- CoRhP [Pnma, No. 62]: r²SCAN states at the Fermi level 0.55 per eV per atom
- Zr2Co3CuAl2 [P3m1, No. 156]: r²SCAN states at the Fermi level 0.54 per eV per atom
- Mg8Au2Ga3 [Cmmm, No. 65]: r²SCAN states at the Fermi level 0.33 per eV per atom
- NaSrCd2F8 [Pmmm, No. 47]: r²SCAN states at the Fermi level 0.58 per eV per atom